Simulation summary

[DFT-r2SCAN] MgO (Fm-3m), Ag on Mg's site, charge -1 (remark: such values missed their lab check, which had only other elements; the frozen core may make Mg's shifts 10 to 20% too large): initial-state Mg 2p core-level binding-energy shift relative to the perfect crystal, averaged over 9 atoms 3.0 Å from the defect center = -0.30 eV, initial-state Mg 2p core-level binding-energy shift relative to the perfect crystal, averaged over 2 atoms 4.3 Å from the defect center = -0.61 eV